Co3 Ni2 Pt3 (space group Immm, no. 71), (100) face, d_slab = 5.4 Å
functional: PBEsol+DMFT
maximum PM-phase persistent d-shell moment: 1.881 μB
max. instantaneous d moment: 1.994 μB